Simulation summary

## additional cobalt atom in the amorphous MgAl₂O₄ matrix, q = 0, average of the lowest-energy sites of the cells
DFT (r2SCAN) results
remark: a learned potential made the glass
Bader charge of Co: 0.12 e
total magnetic moment: 2 μ_B

## bare Cu(111), Co atom (in C11H10Co2O5; bonded to 4 C, and to 3 Cu of the surface) of the adsorbed product of the step CCTBA → CO* + C11H10Co2O5* (CCTBA dissociates at its Co-C bond), coverage 1.14 per nm²
r²SCAN on r²SCAN+rVV10 geometries results
remark: the product may have lower forms
ground-state QTAIM charge of Co: 0.44 e
q_Bader(Co) with the core hole (hole charge included): 0.32 e
increase in the adsorbate's Bader electron population with the core hole (an overestimate of the charge transfer): 0.89